Computed values

Calculations on alpha-As$_2$BaZn$_2$ (Pnma) with DFT (r2SCAN) yield a theoretical least direct gap of 0.52 eV.
With hybrid DFT (HSE06), we obtain for tetragonal osmium sesquisilicide (Os$_2$Si$_3$) (P$\bar{4}$c2) a theoretical least direct gap of 1.38 eV and a theoretical band gap with spin-orbit coupling of 1.20 eV. In experiments on Os2Si3 (Ru2Si3 type, orthorhombic, Pbcn), the band gap is 2.3 eV (300 K, direct). In experiments on Os2Si3 (orthorhombic, Pbcn), the band gap is 2.3 eV.
With hybrid DFT (HSE06), we obtain for tetragonal BeTe$_4$Zn$_3$ (I$\bar{4}$2m) a theoretical least direct gap of 2.82 eV.
Calculations on tetragonal K$_3$Se$_4$V (I$\bar{4}$2m) with hybrid DFT (HSE06) yield a theoretical least direct gap of 2.35 eV and a theoretical band gap with spin-orbit coupling of 2.28 eV.
Calculations on trigonal As$_2$CaO$_6$ (P$\bar{3}$1m) with hybrid DFT (HSE06) yield a theoretical least direct gap of 5.97 eV and a theoretical band gap with spin-orbit coupling of 5.67 eV.
Calculations on chalcopyrite As$_2$BeSn with hybrid DFT (HSE06) yield a theoretical least direct gap of 1.54 eV and a theoretical band gap with spin-orbit coupling of 1.21 eV.
With hybrid DFT (HSE06), we obtain for rhombohedral BiLa$_3$O$_6$ (R$\bar{3}$) a theoretical least direct gap of 3.97 eV, a theoretical band gap with spin-orbit coupling of 3.49 eV, a density of 6.66 g/cm³ and an energy above competing phases of 59 meV/atom.
With HSEsol, we obtain for diamond-cubic germanium (Fd$\bar{3}$m) a theoretical least direct gap of 0.91 eV, a theoretical band gap with spin-orbit coupling of 0.67 eV, a density of 5.40 g/cm³ and an energy above competing phases of 0 meV/atom. As measured, it has a density of 5.33 g/cm³ (300 K, intrinsic).
With DFT (r2SCAN), we obtain for half-Heusler PdSnTi a theoretical least direct gap of 1.29 eV.
Calculations on tetragonal BiGa$_2$S$_4$ (P4/nnc) with hybrid DFT (HSE06) yield a theoretical least direct gap of 3.44 eV and a theoretical band gap with spin-orbit coupling of 2.40 eV.
With hybrid DFT (HSE06), we obtain for Te2O5 (P21) a theoretical least direct gap of 3.50 eV.
With hybrid DFT (HSE06), we obtain for trigonal O$_8$Rb$_3$V$_2$Y (P$\bar{3}$m1) a theoretical least direct gap of 5.10 eV.
Calculations on tetragonal Bi$_2$SSr$_4$ (I4/mmm) with hybrid DFT (HSE06) yield a theoretical least direct gap of 0.88 eV and a theoretical band gap with spin-orbit coupling of 0.40 eV.
With hybrid DFT (HSE06), we obtain for Zn2Si2SbAs3 (C2) a theoretical least direct gap of 1.38 eV and a theoretical band gap with spin-orbit coupling of 1.28 eV.
Calculations on orthorhombic Cu$_8$GeSe$_6$ (Pmn2$_1$) with hybrid DFT (HSE06) yield a theoretical least direct gap of 1.08 eV, a theoretical band gap with spin-orbit coupling of 1.06 eV, a density of 6.29 g/cm³ and an energy above competing phases of 13 meV/atom. In experiments on Cu8GeSe6 (α, hexagonal), the density is 6.6 g/cm³ (experimental density).
Calculations on monoclinic Ga$_8$O$_{19}$Ra$_8$ (C2/m) with hybrid DFT (HSE06) yield a theoretical least direct gap of 2.65 eV, a theoretical band gap with spin-orbit coupling of 2.38 eV, a density of 7.61 g/cm³ and an energy above competing phases of 169 meV/atom.